Simulation summary

tetragonal YBiP$_{2}$O$_{8}$ (I-4m2), lead-on-bismuth substitution / r2SCAN with HSE06 band edges / photoluminescence linewidth at 300 K for recombination of a conduction-band electron with the defect in charge state 0 0.71 eV
(010) orthorhombic intermetallic FeIr$_{2}$ surface (Cmcm), terminated by Ir over Ir / r2SCAN / workfunction 5.42 eV